Computed values

Formula	Symmetry	System	Theory	Remark	Result
sodium bismuth protactinium oxide (Na₂BiPaO₆)	#146	-	DFT-HSE06	-	calculated direct gap E_g^dir 3.61 eV; calculated band gap with SOC 3.00 eV; calculated direct gap E_g,dir with spin-orbit coupling included 3.49 eV
SrPt₂Sn₂ intermetallic	#11	-	DFT-r2SCAN	-	σ_abs/V for a small spherical nanoparticle in water at λ = 400–700 nm 29 μm²/μm³; σ_abs/V for a small spherical nanoparticle in water at λ = 700–1350 nm 4.4 μm²/μm³
potassium lanthanum mercury bromide (KLaHgBr₆)	#163	-	r2SCAN+rVV10	-	E_f -1.57 eV atom⁻¹
Y2GaSbO7	Imma	-	DFT-HSE06	-	calculated direct gap E_g^dir 4.35 eV; calculated band gap with SOC 4.35 eV; calculated direct gap E_g,dir with spin-orbit coupling included 4.35 eV
lanthanum nickel boride (La₂Ni₅B₄)	#12	-	DFT-r2SCAN	metallic, and in good metals electrons carry most of the heat	B/G ratio 2.13; longitudinal speed of sound 5.70 km/s; shear-wave speed c_s 3.07 km/s; mean sound speed 3.42 km/s; Debye temperature T_D 437 K; lower limit of lattice thermal conductivity 1.2 W/(m·K)
PuIF	#129	-	r2SCAN+rVV10	-	magnetization M 0.00 μB per atom
La2RuInC	P4/mmm	99Ru Mössbauer spectrum	DFT-r2SCAN	-	Ru Mössbauer isomer shift with respect to ruthenium metal -0.11 mm/s; Ru quadrupole coupling constant -1.96 mm/s; V_zz at the Ru nucleus -25.3 ×10²¹ V/m²; EFG asymmetry parameter η at the Ru site 0.00
Al₂Te₂Se	#44	-	r2SCAN+rVV10	-	V_zz at the Al nucleus -1.90 ×10²¹ V/m²; EFG asymmetry parameter η at the Al site 0.05; absolute value of the nuclear quadrupole coupling constant of aluminum 6.75 MHz; position of the highest-frequency peak in the aluminum NQR spectrum 2.02 MHz; V_zz at the Te nucleus -23.7 ×10²¹ V/m²; EFG asymmetry parameter η at the Te site 0.12
MnFeCo₆ intermetallic	#38	-	DFT-r2SCAN	metallic, and in good metals electrons carry most of the heat	B/G ratio 1.79; longitudinal speed of sound 6.27 km/s; shear-wave speed c_s 3.55 km/s; mean sound speed 3.95 km/s; Debye temperature T_D 523 K; lower limit of lattice thermal conductivity 1.5 W/(m·K)
MgCoCl₄·8H₂O	#2	-	r2SCAN+U+rVV10	-	Cl 3p orbital occupancy per atom 5.6; DOS-weighted average of E − E_VBM over occupied Cl 3p states -1.39 eV
potassium silver technetium chloride (KAgTcCl₆)	#163	-	r2SCAN+rVV10	-	largest spin magnetic moment in an atom-centered sphere 2.04 μB
Y₂O₅C	#40	-	DFT-r2SCAN	-	electron band mass 1.10 m₀
FeNi₂Rh₅ intermetallic	#139	-	DFT-r2SCAN	-	Bader partial charge averaged over Fe sites 0.78 e; Bader partial charge averaged over Ni sites 0.19 e; Bader partial charge averaged over Rh sites -0.23 e
C₅H₆N₂O₄	#2	-	r2SCAN+rVV10	-	elastic stiffness C45 1.5 GPa; elastic stiffness C46 1.5 GPa; elastic stiffness C56 -2.9 GPa
Al₃CuAs₂Se₂	#115	-	DFT-HSE06	-	calculated band gap 2.03 eV
CsBe2MoF8	R-3	-	r2SCAN+U	-	local magnetic moment on Mo 1.78 μB